According to HSE06 on r2SCAN+rVV10 geometries, 2H-MoS2 (P63/mmc) with Te on 6.25% of the S sites (2.3×10²¹ cm⁻³) (bulk layered crystal, periodic array of neutral dopants, at the undoped r2SCAN+rVV10 lattice, no spin-orbit coupling) (remark: not checked against measurements) has an energy shift on doping of the lowest component of the split conduction band minimum of -0.123 eV, a spectral weight of the lowest level of the split conduction band edge of 52 %, a ΔE<sub>C</sub> on doping, 2nd-lowest sublevel of the split edge of -0.024 eV, an unfolded spectral weight of the second-lowest component of the split conduction band minimum of 30 %, a doping-induced shift of the third-lowest sublevel of the split conduction band edge of 0.032 eV and a percentage spectral weight of the third-lowest split CBM level of 12 %.
At the r2SCAN meta-GGA level, Se-doped GaAlAs<sub>2</sub> (P-4m2, 1.4×10²¹ cm⁻³, 6.25% of As sites substituted) (ordered alloy, periodically repeated neutral dopants, lattice constants fixed at the undoped r2SCAN values) (remark: the same calculation in HSE06 missed its lab check) shows a [m<sub>opt</sub>(SOC) − m<sub>opt</sub>(no SOC)]/m<sub>opt</sub>(no SOC) for the rigid-band pristine host with the same number of electrons of 0.0 %.
At the HSE06 on r2SCAN geometries level, a Zn atom (bonded to 4 O; 2.58 Å from the defect) at interstitial H (charge -1; as a hydroxyl; nearest metals Ga at 2.3 Å, Zn at 2.6 Å, Ga at 2.6 Å, In at 2.8 Å and Zn at 2.9 Å) in amorphous 1:4:1 indium-gallium-zinc oxide (remark: such values missed their lab check; a learned potential made the glass; metals trap two of the electrons, and in HSE06 such forms are almost never as stable as charge +1; includes a lasting rearrangement of the glass) shows a ⁶⁷Zn NQCC (C_Q) of -27.0 MHz.
According to ωB97X-D3(BJ), the reactant complex of the gas-phase protolysis AlF3 + CH3CH2OH → Al(CH3CH2O)F2 + HF (singlet) has a H–F distance (bond formed in the reaction) of 2.56 Å and a Mayer bond order for the hydrogen–fluorine bond established in the course of the reaction of 0.00.
According to TASK on r2SCAN geometries, tin-doped c-BN (F-43m) (Sn on 3.12% of B sites, 2.7×10²¹ Sn atoms per cm³) (periodic dopants in the neutral charge state, lattice vectors of the r2SCAN-relaxed undoped host, spin-orbit effects omitted) (remark: not checked against measurements) has a ratio of doped to pristine band group velocity at the Fermi level, with supercell folding corrected for of 0.90, a Bloch spectral weight of the unfolded band at the Fermi level E<sub>F</sub> of 87 %, a tin admixture in the band at the Fermi energy of 10 % and a band weight on replaced host atom (undoped, at FS) of 1.9 %.
According to r2SCAN meta-GGA, a complex of a missing O atom and an Al substitutional on Si in low quartz (silicon(IV) oxide) (overall spin moment 0 μB when the defect charge is +1, 1 μB when it is 0, metastable arrangement when it is 0) (remark: one charge is never the lowest (negative U); one vibration describes it poorly; from an extrapolated curve; such barriers missed their lab check, and real ones can be far lower) has a classical activation energy for electron capture at charge +1, from the CC diagram of 0.00 eV, a Marcus barrier height for electron trapping at the defect with charge +1 of 0.00 eV and a Marcus hole-capture barrier, q = 0 of 1.23 eV.
According to rev-vdW-DF2 on r2SCAN+rVV10 geometries, the reaction Si-O + HBr → Si-Br + H-O of one molecule with one Si-O bond in borophosphosilicate glass with three B and two P to 14 Si (modelled as Si28B6P4O75) (at one 1.61 Å bond picked as typical, with the attacked Si bonded to 4 O, and the leaving O to 2 Si at an angle of 150° to the bond) (remark: not checked against measurements; the glass is a bond-switching model) has a reactant complex energy with respect to the isolated molecule and the empty glass of -0.28 eV.
According to HSE06 hybrid DFT, a complex of a Si antisite on the N site and a Hf substitutional on Si in β-trisilicon tetranitride in P6<sub>3</sub>/m, No. 176 (charge -2, spin 1/2, on the N site with 3 Si at a mean 1.74 Å, about C1 symmetry, nucleus: N with 3 Si at 1.74 to 1.75 Å, 2.79 Å from the atom with the most spin) has a p contribution to the site's PAW-sphere spin magnetisation of 0.025 electrons.